DFT results

We ran DFT-PBEsol on a C substitutional on As (CAs) in GaAlNAs (P3m1, #156) (25% C) and found that its unit-cell parameter a is 3.451 Å, its unit-cell edge length c is 5.816 Å, its doped-site bond distance d_avg, averaged over the 4 nearest neighbours is 1.970 Å and its relative change in volume per atom is -9.081 %.
When Ge substituting for B in calcite-type ScBO3 (R-3c) (1 in 8) is calculated with DFT-PBE, the unit-cell parameter a is 4.855 Å, the unit-cell edge length c is 15.48 Å, the doped-site bond distance d_avg, averaged over the 3 nearest neighbours is 1.814 Å and the relative change in volume per atom is 2.298 %.
When a Sb substitutional on Ti (SbTi) in rhombohedral BaTiO3 (R3m, #160) (1 in 7) is calculated with DFT-PBEsol, the unit-cell parameter a is 5.658 Å, the unit-cell edge length c is 6.934 Å, the doped-site bond distance d_avg, averaged over the 3 nearest neighbours is 2.003 Å and the relative change in volume per atom is 0.187 %.
When Sc2InGaN4 (R-3m, #166) is calculated with DFT-PBEsol, the unit-cell parameter a is 3.179 Å and the unit-cell edge length c is 30.32 Å.
When a film, in (001) orientation, of Mo (about 8 Å thick) is calculated with DFT-PBEsol, the unit-cell parameter a is 3.130 Å, the mean nearest-neighbour (NN) spacing is 2.635 Å and the separation of the outermost nuclei along the surface normal is 5.964 Å.
When B substituting for N in ZrMoN2 (P-6m2) (1 in 18) is calculated with DFT-r2SCAN, the unit-cell parameter a is 2.998 Å, the unit-cell edge length c is 5.655 Å, the doped-site bond distance d_avg, averaged over the 7 nearest neighbours is 2.292 Å and the relative change in volume per atom is 0.507 %.
We ran DFT-PBEsol on a P substitutional on O (PO) (site 2 of 4) in HfZrTi2O8 (Cmm2, #35) (6.25% P) and found that its unit-cell parameter a is 6.578 Å, its unit cell dimension b is 7.331 Å, its unit-cell edge length c is 6.229 Å, its doped-site bond distance d_avg, averaged over the 3 nearest neighbours is 2.449 Å and its relative change in volume per atom is 9.322 %.
We ran DFT-PBE on a Ga substitutional on Si (GaSi) (site 1 of 2) in YSi2NbO8 (I-4m2, #119) (25% Ga) and found that its unit-cell parameter a is 6.789 Å, its unit-cell edge length c is 6.102 Å, its doped-site bond distance d_avg, averaged over the 4 nearest neighbours is 1.832 Å and its relative change in volume per atom is 3.595 %.
When a Fe substitutional on Rh (FeRh) in shandite-type Rh3Sn2S2 (8.33% Fe) is calculated with DFT-PBEsol (remark: doubtful), the unit-cell parameter a is 5.600 Å, the unit-cell edge length c is 13.27 Å, the doped-site bond distance d_avg, averaged over the 2 nearest neighbours is 2.164 Å and the relative change in volume per atom is -1.128 %.
When GeSiN2O (Cm, #8) is calculated with DFT-PBE, the unit-cell parameter a is 5.674 Å, the unit cell dimension b is 9.168 Å and the unit-cell edge length c is 5.034 Å.
When N substituting for C in rock-salt NbC (Fm-3m) (12.5% N) is calculated with DFT-PBEsol, the unit-cell parameter a is 4.444 Å, the doped-site bond distance d_avg, averaged over the 6 nearest neighbours is 2.270 Å and the relative change in volume per atom is -0.421 %.
We ran DFT-r2SCAN on Ru2Pt (Immm, #71) and found that its unit-cell parameter a is 2.708 Å, its unit cell dimension b is 3.796 Å and its unit-cell edge length c is 8.231 Å.
We ran DFT-PBE on GeSi2N4 (Imma, #74) and found that its unit-cell parameter a is 5.623 Å, its unit cell dimension b is 5.642 Å and its unit-cell edge length c is 7.966 Å.
We ran DFT-PBEsol on a Cu substitutional on Co (CuCo) in B20 CoSi (1 in 16) and found that its unit-cell parameter a is 4.411 Å, its doped-site bond distance d_avg, averaged over the 13 nearest neighbours is 2.546 Å and its relative change in volume per atom is 0.847 %.
When Pb substituting for Sn in beta-Sn (I41/amd) (12.5% Pb) is calculated with DFT-PBEsol, the unit-cell parameter a is 5.868 Å, the unit-cell edge length c is 3.196 Å, the doped-site bond distance d_avg, averaged over the 6 nearest neighbours is 3.166 Å and the relative change in volume per atom is 2.399 %.
We ran DFT (LDA) on ordered Sr0.6Ca0.4O (C2/m, #12) and found that its unit-cell parameter a is 11.57 Å, its unit cell dimension b is 3.494 Å and its unit-cell edge length c is 8.583 Å.